We ran PBEsol on Zr₄TaC₄ in I4/m, tetragonal and found that its rigidity modulus is 132 GPa and its elastic modulus is 328 GPa.

When RbSm(CO₃)₂ in C2/c, monoclinic is calculated with r2SCAN+rVV10, the rigidity modulus is 25 GPa and the elastic modulus is 67 GPa.

When Sr3Cu4Ge4 in Immm is calculated with r2SCAN, the rigidity modulus is 37 GPa and the elastic modulus is 94 GPa.

When CaGe₃ in I4/mmm, tetragonal is calculated with r2SCAN, the rigidity modulus is 35 GPa and the elastic modulus is 86 GPa.

When Ti₂NbSn in Cmcm, orthorhombic is calculated with r2SCAN, the rigidity modulus is 61 GPa and the elastic modulus is 159 GPa.

When BaHgSn₂ in Cmcm, orthorhombic is calculated with r2SCAN+rVV10, the rigidity modulus is 19 GPa and the elastic modulus is 47 GPa.

When SrCaSi in Pnma is calculated with r2SCAN, the rigidity modulus is 25 GPa and the elastic modulus is 61 GPa.

We ran r2SCAN on Ca₂Ga₂S₅ in Pbca, orthorhombic and found that its rigidity modulus is 20 GPa and its elastic modulus is 53 GPa.

When Zr₂Zn₃Al in Pmm2, orthorhombic is calculated with r2SCAN, the rigidity modulus is 84 GPa and the elastic modulus is 203 GPa.

When Ca₅(BO₃)₃F in Cm, monoclinic is calculated with r2SCAN+rVV10, the rigidity modulus is 35 GPa and the elastic modulus is 94 GPa.

When Dy3Co2Ga9 in Immm is calculated with r2SCAN, the rigidity modulus is 70 GPa and the elastic modulus is 171 GPa.

When Y2Ni2In in Cmmm is calculated with r2SCAN, the rigidity modulus is 40 GPa and the elastic modulus is 103 GPa.